Calculated properties

TmCuGe (No. 186), +2.4% uniaxial deformation along [11-20], cell otherwise fixed; SevenNet-0 (machine-learned potential); energy relative to the unstrained structure: 5.046 meV atom⁻¹; axial stress under uniaxial loading (tensile positive): 3.569 GPa
Ag2SiTe3 (Imm2), -0.75% uniaxial strain along [100]; PET-MAD-S 1.6 (machine-learned potential); energy relative to the unstrained structure: 0.252 meV atom⁻¹; axial stress under uniaxial loading (tensile positive): -0.279 GPa
In3Al2Sb2As3 (No. 44), (010)-plane biaxial strain: +3%, cell clamped out of plane; r2SCAN meta-GGA; energy relative to the unstrained structure: 20.41 meV atom⁻¹; mean in-plane stress σ∥ (positive = tensile): 3.588 GPa
In6TeSe2S3 (No. 156), -3% uniaxial deformation along [11-20], cell otherwise fixed; rev-vdW-DF2; energy relative to the unstrained structure: 5.737 meV atom⁻¹; axial stress under uniaxial loading (tensile positive): -2.111 GPa
Y5NiSe4 (No. 87), +1.6% isotropic strain within the (001) plane; MACE-MPA-0 (machine-learned potential); energy relative to the unstrained structure: 5.373 meV atom⁻¹; mean in-plane stress σ∥ (positive = tensile): 2.102 GPa
γ-indium monoselenide (No. 160), -1.2% isotropic strain within the (10-10) plane; MACE-MPA-0+D3(BJ) (machine-learned potential); energy relative to the unstrained structure: 1.421 meV atom⁻¹; mean in-plane stress σ∥ (positive = tensile): -0.646 GPa
Mg2Cd5Te7 (No. 160), +0.75% isotropic strain within the (0001) plane; PET-MAD-S 1.6 (machine-learned potential); energy relative to the unstrained structure: 0.710 meV atom⁻¹; mean in-plane stress σ∥ (positive = tensile): 0.433 GPa
Rb2Na2Pb4SbAs3 (No. 8), +1% isotropic strain within the (001) plane; SevenNet-l3i5 (machine-learned potential); energy relative to the unstrained structure: 0.634 meV atom⁻¹; mean in-plane stress σ∥ (positive = tensile): 0.287 GPa
SnGeSeTe (No. 160), (10-10)-plane biaxial strain: +2%, cell clamped out of plane; DFT (PBEsol); energy relative to the unstrained structure: 6.262 meV atom⁻¹; mean in-plane stress σ∥ (positive = tensile): 1.849 GPa
SnClI (No. 62), +1% uniaxial deformation along [010], cell otherwise fixed; r2SCAN+rVV10; energy relative to the unstrained structure: 0.240 meV atom⁻¹; axial stress under uniaxial loading (tensile positive): 0.377 GPa
calcium orthostannate (No. 55), (001)-plane biaxial strain: +3%, cell clamped out of plane; PET-MAD-S 1.6 (machine-learned potential); energy relative to the unstrained structure: 20.07 meV atom⁻¹; mean in-plane stress σ∥ (positive = tensile): 7.729 GPa
FeB (Cmcm), +1.5% uniaxial strain along [010], other dimensions held; CHGNet 0.3.0 (machine-learned potential); energy relative to the unstrained structure: 1.511 meV atom⁻¹; axial stress under uniaxial loading (tensile positive): 3.957 GPa
CsRbV2N4 (F-43m), -2.4% biaxial strain in the (001) plane; DFT (PBEsol); energy relative to the unstrained structure: 7.701 meV atom⁻¹; mean in-plane stress σ∥ (positive = tensile): -2.912 GPa
Ba2LaTaO6 (No. 148), +1.5% uniaxial deformation along [1-100], cell otherwise fixed; BEEF-vdW; energy relative to the unstrained structure: 1.757 meV atom⁻¹; axial stress under uniaxial loading (tensile positive): 2.622 GPa
Zr2TiSn2Se10 (No. 156), -2.4% uniaxial deformation along [1-100], cell otherwise fixed; rev-vdW-DF2; energy relative to the unstrained structure: 5.025 meV atom⁻¹; axial stress under uniaxial loading (tensile positive): -2.606 GPa
YScNb3C4 (No. 8), (001)-plane biaxial strain: +2.4%, cell clamped out of plane; PET-OMAD-S (machine-learned potential); energy relative to the unstrained structure: 20.90 meV atom⁻¹; mean in-plane stress σ∥ (positive = tensile): 9.810 GPa
MoIrCo5Al (No. 38), (100)-plane biaxial strain: -1.5%, cell clamped out of plane; r2SCAN meta-GGA; energy relative to the unstrained structure: 11.18 meV atom⁻¹; mean in-plane stress σ∥ (positive = tensile): -10.32 GPa
LaTiNi2Ge2 (No. 164), +2% isotropic strain within the (0001) plane; PET-OMat-S (machine-learned potential); energy relative to the unstrained structure: 10.45 meV atom⁻¹; mean in-plane stress σ∥ (positive = tensile): 4.642 GPa
WCo4NiSi9 (R3m), -2.4% uniaxial strain along [1-100]; MACE-MPA-0 (machine-learned potential); energy relative to the unstrained structure: 4.462 meV atom⁻¹; axial stress under uniaxial loading (tensile positive): -4.464 GPa
Pt2Al3 (P-3m1), -2.4% uniaxial strain along [0001]; MEAM (force field); energy relative to the unstrained structure: 7.841 meV atom⁻¹; axial stress under uniaxial loading (tensile positive): -6.694 GPa
In7P5As2 (No. 119), +4.5% isotropic strain within the (100) plane; GFN1-xTB (tight binding); energy relative to the unstrained structure: 34.05 meV atom⁻¹; mean in-plane stress σ∥ (positive = tensile): 4.418 GPa
Co9Cu5 (No. 38), (001)-plane biaxial strain: +3.6%, cell clamped out of plane; DFT (PBEsol) (remark: doubtful); energy relative to the unstrained structure: 37.78 meV atom⁻¹
K2TlPO4 (Imm2), +0.75% biaxial strain in the (001) plane; r2SCAN meta-GGA; energy relative to the unstrained structure: 0.249 meV atom⁻¹; mean in-plane stress σ∥ (positive = tensile): 0.575 GPa
In3Ga3PSb5 (No. 25), -3.6% isotropic strain within the (001) plane; PET-MAD-S 1.6 (machine-learned potential); energy relative to the unstrained structure: 19.45 meV atom⁻¹; mean in-plane stress σ∥ (positive = tensile): -3.786 GPa
BC2V6 (R-3), -0.5% biaxial strain in the (0001) plane; SevenNet-0 (machine-learned potential); energy relative to the unstrained structure: 0.395 meV atom⁻¹; mean in-plane stress σ∥ (positive = tensile): -1.161 GPa
K4TlInCl6 (C2/m), +0.5% biaxial strain in the (010) plane; DFT (PBEsol); energy relative to the unstrained structure: 0.155 meV atom⁻¹; mean in-plane stress σ∥ (positive = tensile): 0.160 GPa
In5GaP4Sb2 (Pmm2), +1.6% biaxial strain in the (010) plane, other dimensions held; BEEF-vdW; energy relative to the unstrained structure: 4.925 meV atom⁻¹; mean in-plane stress σ∥ (positive = tensile): 1.706 GPa
Lu2Cu2SrPbS6 (No. 38), -1.5% uniaxial strain parallel to [100]; MACE-MPA-0 (machine-learned potential); energy relative to the unstrained structure: 1.416 meV atom⁻¹; axial stress under uniaxial loading (tensile positive): -1.453 GPa
Ti6O (P-31m), -3.6% biaxial strain in the (11-20) plane; PET-MAD-S 1.6 (machine-learned potential); energy relative to the unstrained structure: 27.18 meV atom⁻¹; mean in-plane stress σ∥ (positive = tensile): -8.026 GPa
In4Ga3AlAs8 (No. 115), +3% uniaxial strain parallel to [110]; r2SCAN meta-GGA; energy relative to the unstrained structure: 4.812 meV atom⁻¹; axial stress under uniaxial loading (tensile positive): 2.077 GPa
Hg2Zn2S3Te (No. 160), -1% isotropic strain within the (11-20) plane; Stillinger-Weber (force field); energy relative to the unstrained structure: 1.742 meV atom⁻¹; mean in-plane stress σ∥ (positive = tensile): -1.179 GPa
ZrTiSe2H2Br2 (No. 160), -0.75% isotropic strain within the (0001) plane; PET-OMat-S+D3(BJ) (machine-learned potential); energy relative to the unstrained structure: 1.238 meV atom⁻¹; mean in-plane stress σ∥ (positive = tensile): -1.533 GPa